First-principles data

r²SCAN+rVV10 run on orthorhombic La3N2Cl3 (Cmcm) finished: avg. Bader charge (La) = 1.90 e, avg. Bader charge (N) = -1.66 e, avg. Bader charge (Cl) = -0.79 e
r²SCAN+U shifted to the HSE06 gap run on triclinic K4CoMo4O15 (P-1) finished: refractive index along the a axis at 589 nm = 1.94, refractive index at 589 nm for light polarized nearly perpendicular to the ab plane = 1.99, RI at 589 nm (vibration direction 4° from b) = 1.99
r²SCAN+U run on Zn2NiSeO6 (C2/c) finished: convex hull distance ΔE_hull = 35 meV atom⁻¹, ρ = 5.75 g/cm³
r²SCAN run on rhombohedral PbTa4O11 (R32) finished: first-order pressure coefficient of the electronic gap = 3.8 meV/GPa, calculated band gap volume deformation potential = -0.70 eV, calculated logarithmic volume derivative of the minimum direct bandgap = -0.29 eV, bulk modulus under hydrostatic loading = 183 GPa
r²SCAN run on hexagonal Zr5Sn3Sb (P63/mcm) finished: density of states at the Fermi level = 0.40 per eV per atom
r²SCAN+rVV10 run on monoclinic CsNI (C2/m) finished: electron effective mass = 4.60 m_e
r²SCAN run on hexagonal SrCo3Si2 (P6/mmm) finished: avg. Bader charge (Sr) = 1.30 e, avg. Bader charge (Co) = -0.51 e, avg. Bader charge (Si) = 0.12 e
r²SCAN run on tetragonal Rb2SrP4O12 (I-4) finished: nearest-neighbour bond length d(P–O) = 1.48 Å, nearest-neighbour bond length d(Sr–O) = 2.54 Å, nearest-neighbour bond length d(Rb–O) = 2.88 Å